Calculated properties

Li2BaSiTe4 (space group I-42m), (100) slab, film thickness 15.0 Å
functional: DFT-r2SCAN
computed minimum direct band gap: 1.404 eV

Y2ScInN4 (space group Pmm2)
functional: DFT-PBEsol
computed minimum direct band gap: 0.491 eV

lithium hexafluorostannate (Li2SnF6) (space group P42/mnm)
functional: DFT-HSE06
computed minimum direct band gap: 7.669 eV

Ca2MgO3 (space group Immm)
functional: HSE03
computed minimum direct band gap: 5.615 eV

YScIn2N4 (space group P21/m), (010) slab, film thickness 8.3 Å
functional: DFT-HSE06
computed minimum direct band gap: 0.902 eV

AuInTe2 (space group Pccm)
functional: TASK
computed minimum direct band gap: 1.682 eV

HgZnO2 (space group I-42d), (110) slab, film thickness 8.8 Å
functional: DFT-PBEsol
computed minimum direct band gap: 1.231 eV

Ba3CrN3 (space group P63/m), (0001) slab, film thickness 5.4 Å
functional: r²SCAN+rVV10
computed minimum direct band gap: 0.419 eV

YLuO3 (space group R-3), (0001) surface, 14.9 Å film
functional: DFT-HSE06
computed minimum direct band gap: 3.577 eV

Cu2SiSe3 (space group Cmc21)
functional: r²SCAN+D4
computed minimum direct band gap: 1.034 eV

AgHS (space group Aem2)
functional: HISS
computed minimum direct band gap: 3.854 eV
directional harmonic mean hole mass ⟨1/mh*⟩⁻¹: 0.479 m0

PdF4 (space group Fdd2)
functional: DFT-r2SCAN
computed minimum direct band gap: 1.320 eV

Rb2NaRhF6 (space group Fm-3m)
functional: DFT-PBEsol
computed minimum direct band gap: 1.940 eV

Cu2AsCl (space group P3m1), (11-20) surface, 5.0 Å film
functional: DFT-PBEsol
computed minimum direct band gap: 0.290 eV

Cd4HgO5 (space group I4/m), (001) surface, 4.7 Å film
functional: DFT-HSE06
remark: doubtful
computed minimum direct band gap: 1.374 eV

MgCdTe2 (space group C2/m), (010) surface, 4.2 Å film
functional: MS-B86bl
computed minimum direct band gap: 1.382 eV

AgGaP2Se6 (space group P-31c)
functional: HSE12
computed minimum direct band gap: 1.889 eV
experimental value: AgGaP2Se6 (α, orthorhombic, Pbca): band gap 2.6 eV

Sc2InAl2N5 (space group Imm2)
functional: HSE12
computed minimum direct band gap: 3.082 eV

Ca2B2SiO7 (space group P-421m), (100) slab, film thickness 3.5 Å
functional: GW (G0W0@r²SCAN)
remark: doubtful
computed minimum direct band gap: 7.426 eV

Pb3SSeTe (space group C2/m), (110) surface, 12.4 Å film
functional: r²SCAN+rVV10
computed minimum direct band gap: 1.194 eV

NaICl2 (space group P63/mmc), (10-10) slab, film thickness 7.6 Å
functional: DFT-HSE06
computed minimum direct band gap: 2.731 eV

GaAlBAs3 (space group Cm), (010) slab, film thickness 5.6 Å
functional: DFT-HSE06
computed minimum direct band gap: 1.123 eV

Al4NP3 (space group R3m)
functional: HISS
computed minimum direct band gap: 1.682 eV

Hg2Zn3S2Te3 (space group Imm2), (010) slab, film thickness 8.5 Å
functional: MS0
computed minimum direct band gap: 0.695 eV